| formula | space group | system | theory | remark | result | experiment |
|---|---|---|---|---|---|---|
| FeCoB | Ima2 | neutral Co-on-Fe antisite, under +1.5% of biaxial strain in the (001) plane ({100} on the underlying tetragonal axes), 24-atom cell | GGA-PBEsol | - | average displacement of first-nearest-neighbor atoms away from the defect site -0.002 angstrom; maximum change in position of a host atom 0.018 angstrom | - |
| BiSbTe$_3$ | No. 12 | freestanding sheet, 2L | PBE+D3(BJ) | - | ionization potential 4.79 eV | - |
| β-AuTi$_3$ | - | Ti-site Hf, 4.17% Hf-doped | r2SCAN meta-GGA | - | a-axis lattice constant 5.103 angstrom; ⟨d$_{NN}$⟩ (dopant site, 14-fold coordination) 2.993 angstrom; lattice volume change on a per-atom basis 0.900 % | - |
| S$_6$Sn$_2$Ti | No. 12 | freestanding sheet, number of layers: 1 | PBE+D3(BJ) | - | EA 5.79 eV | - |
| (111) carbon surface | No. 227 | film thickness: 6.2 Å, termination: H | optB88-vdW | doubtful | calculated lowest direct band-gap energy E$_{dir}$ 4.607 eV | bulk C (diamond, Fd-3m): smallest direct gap 7.12 eV (onset of direct absorption, natural diamond, optical absorption) |
| GaCl2 | Pnna | (001) surface, 4.7 Å film | GGA-PBE | - | EA 2.72 eV | - |
| CdNiSn$_2$ | - | (10-10) thin film, slab thickness of about 7 Å, indexed in the ordered cell, Sn atoms nearest the surface replaced with Pb | GGA-PBEsol | - | vacuum work function 4.00 eV | - |
| (001) lutetium mononitride surface | No. 225 | 14.1 Å thin film | GGA-PBEsol | - | ionization potential 3.38 eV | - |
| (11-20) HgSbTe$_2$ surface | No. 187 | 5.2 Å thin film | DFT-LDA | - | vacuum work function 4.27 eV | - |
| As$_2$BaCa$_2$ | No. 36 | - | GGA-PBEsol | - | cell volume per atom 30.1 Å3/atom | - |
| AgGeSc | No. 189 | - | GGA-PBEsol | - | near-Fermi-level density of states (DOS, window half-width ≈ 0.4 eV) 0.246 states/eV per atom | - |
| ordered CdS0.125Se0.125Te0.75 | Pmm2 | - | r2SCAN meta-GGA | - | effective mass of electrons 0.09 mₑ | - |